Computed values

According to PBEsol, Mn7CrCo4Ge4 (P-43m, cubic) (remark: doubtful) has a ρ_calc of 8.815 g/cm³, an avg. NN distance r_NN of 2.431 angstrom, a lattice parameter a of 5.661 angstrom, an average distance from Cr to its 8 nearest neighbors of 2.456 angstrom and an average distance from Mn to its 8 nearest neighbors of 2.450 angstrom.

At the PBEsol level, Fe3RuZn12 (Amm2, orthorhombic) (remark: not the ground state) shows a ρ_calc of 8.560 g/cm³, an avg. NN distance r_NN of 2.572 angstrom, a lattice parameter a of 5.186 angstrom, a b of 5.184 angstrom, a lattice parameter c of 15.20 angstrom and an average distance from Ru to its 12 nearest neighbors of 2.643 angstrom.

According to r2SCAN+rVV10, Ge2TeSe2S4 (C2/m, monoclinic) has a ρ_calc of 4.566 g/cm³, an avg. NN distance r_NN of 2.479 angstrom, a lattice parameter a of 15.74 angstrom, a b of 3.600 angstrom, a lattice parameter c of 7.405 angstrom and a β angle of the conventional unit cell of 104.3 deg.

According to r²SCAN, HfTi2Te3 (P-62c) has a ρ_calc of 8.217 g/cm³, an avg. NN distance r_NN of 2.821 angstrom, a lattice parameter a of 6.433 angstrom, a lattice parameter c of 7.409 angstrom, an average distance from Ti to its 6 nearest neighbors of 2.828 angstrom and an average distance from Hf to its 6 nearest neighbors of 2.846 angstrom.

At the PBEsol level, Ir2Co8NiPt (C2, monoclinic) shows a ρ_calc of 13.30 g/cm³, an avg. NN distance r_NN of 2.477 angstrom, a lattice parameter a of 8.392 angstrom, a b of 7.622 angstrom, a lattice parameter c of 4.400 angstrom and a β angle of the conventional unit cell of 100.1 deg.

According to r²SCAN, Zr6Ru2PtSi6 (Immm, orthorhombic) has a ρ_calc of 7.337 g/cm³, an avg. NN distance r_NN of 2.558 angstrom, a lattice parameter a of 5.315 angstrom, a b of 8.273 angstrom, a lattice parameter c of 11.46 angstrom and an average distance from Ru to its 4 nearest neighbors of 2.394 angstrom.

At the r²SCAN level, ordered Ta2.5Nb1.5Si3 (Amm2, orthorhombic) shows a ρ_calc of 10.05 g/cm³, an avg. NN distance r_NN of 2.714 angstrom, a lattice parameter a of 4.790 angstrom, a b of 4.790 angstrom, a lattice parameter c of 19.47 angstrom and an average distance from Nb to its 10 nearest neighbors of 2.787 angstrom.

At the r²SCAN level, Mg2PdAu3Zn10 (Cm) shows a ρ_calc of 9.140 g/cm³, an avg. NN distance r_NN of 2.626 angstrom, a lattice parameter a of 10.31 angstrom, a b of 8.467 angstrom, a lattice parameter c of 6.100 angstrom and a β angle of the conventional unit cell of 107.3 deg.